First-principles data

Co2Ni2IrAl5 in #10
functional: SevenNet-l3i5 (machine-learned potential)
bulk modulus: 184 GPa

HfTi3CN2 in P1, -2.4% uniaxial strain along [100]
functional: MACE-MPA-0 (machine-learned potential)
V/N: 11.7 Å3/atom

Li7Mn5O12 in #10, -3% isotropic strain within the (100) plane
functional: GGA-PBEsol
calculated bandgap energy: 0.00 eV

Rb2NaZnF6 in #139, at the lattice parameters of K2NaZnF6
functional: LDA
calculated bandgap energy: 0.00 eV

Y2CoPtGa4Al8 in #139
functional: SevenNet-l3i5 (machine-learned potential)
bulk modulus: 91 GPa

InGaNAs in Pmm2
functional: vdW-DF-cx
near-Fermi-level density of states (DOS, window half-width ≈ 0.4 eV): 0.143 states/eV per atom

CdHgZn3Se5 in #44, +3% equibiaxial strain in (001), other strain components zero
functional: PBEsol+D3
conduction-band effective mass: 0.04 m_e

Ti4CoNi3 in #8, Cm ordering, 50% unlike pairs
functional: GGA-PBEsol
V/N: 13.1 Å3/atom